Computed values

tetragonal Hg2 S4 Se1 Zn3 in #119 by revTPSS => directionally averaged hole effective mass (harmonic mean) 0.209 m0